Computed values

| Compound | Space group | System | Method | Energy measured from that of the R3 ordering with an unlike-pair fraction of 46% [meV/atom] |
|---|---|---|---|---|
| rhombohedral Mg2HfGeO6 | R3 | R3 configuration, 23% heteroatomic pairs | r²SCAN | 68.62 |
| rhombohedral SnSi3O6 | R3 | R3 configuration, 54% heteroatomic pairs | RPA@r²SCAN | -472.7 |